HSE06 gives the (11-20) surface of ScGaN2 (P3m1, trigonal) (10.1 Å slab) an ionization energy of 4.96 eV. PET-OMat-S (machine-learned potential) predicts that Fe5CoRhPd3 (P4mm, tetragonal) has a Voigt–Reuss–Hill shear modulus of 61.23 GPa, a Hill-averaged Young's modulus of 161.9 GPa, a highest phonon frequency at q = 0 for the cell used in the calculation of 242.9 cm⁻¹ and an energy of mixing ΔE_mix (reference states: Fe5Co2Pd3 and Fe5Rh2Pd3, both in space group P4/mmm) of -0.096 meV/atom.